DFT results

Hg5O4Br2 (Ibam), neutral Hg vacancy (site 2 of 3), 44-atom cell
functional: DFT-PBEsol
average outward breathing displacement of the defect's nearest neighbours: 0.093 Å
maximum host-atom displacement: 0.885 Å

hexagonal MoNbN₂ (P6̄m2)
functional: DFT-HSE06
density of states N(E) averaged over approximately EF ± 0.4 eV: 0.374 states/eV per atom

rhombohedral AlRu₄Nb₂Ti (R3̄m), neutral Ru vacancy (next to 3 Al, 4 Nb and 1 Ti), 32-atom simulation cell, with respect to the elemental phases
functional: DFT-r2SCAN
defect formation enthalpy ΔHf: 1.74 eV

MnFe2Ni3 (P4/nmm), (100) surface, 3.5 Å film
functional: PBEsol+DMFT
maximum PM-phase persistent d-shell moment: 3.937 μ_B
max. instantaneous d moment: 4.016 μ_B

Nb2FePtSn2 (I-42d), neutral Nb vacancy, 24-atom cell
functional: r2SCAN+rVV10
net spin magnetic moment per cell: 5 μ_B
largest local magnetic moment (spin contribution): 2.160 μ_B

Cs2TiP2 (Ibam), V substituting for Ti, 1 in 6
functional: PET-OMat-S (machine-learned potential)
energy of substitution: 0.98 eV

K2MnH6 (Fm-3m), (110) surface, 11.4 Å film
functional: r2SCAN+rVV10
electron affinity (EA): 2.87 eV

AuAgSn2 (P21/m)
functional: sX-LDA
theoretical E_gap: 0.00 eV

D022 Al₃V (I4/mmm), Pb on the Al site (site 1 of 2), on 1 of 27 sublattice sites
functional: DFT (LDA)
remark: doubtful: it includes the strain energy of another functional's geometry
energy of substitution: 2.40 eV

Fe5Ni4 (I4/mmm), Ru substituting for Fe (next to 4 Fe and 8 Ni), 1 in 15
functional: PET-OMat-S (machine-learned potential)
energy of substitution: 0.32 eV

tetragonal In₅YCa₄ (P4/mmm), (110) face, t_film = 10.7 Å
functional: SOGGA
remark: doubtful
density of states N(E) averaged over approximately EF ± 0.2 eV: 0.703 states/eV per atom

tetragonal CaCsHCl₂ (P4/mmm)
functional: PET-MAD-S 1.6 (machine-learned potential)
V/N: 27.6 Å³/atom

tetragonal IrRuLaB₂ (I4̄m2), (100) face, t_film = 5.9 Å
functional: DFT-HSE06
work function: 4.09 eV

Pt3Ni2Al (Cmmm)
functional: DFT-PBEsol
bulk modulus B0: 236 GPa

Al2O3 (Pbcn), Mo substituting for Al, 12.5% Mo
functional: DFT (LDA)
remark: doubtful: differences from other cells or methods may come from unequal k-meshes, smearings or other settings
largest local magnetic moment (spin contribution): 1.503 μ_B

VRu2Zn (Fm-3m), neutral Ru vacancy, 32-atom cell, from the pure elements
functional: SevenNet-0 (machine-learned potential)
defect formation enthalpy ΔHf: 1.38 eV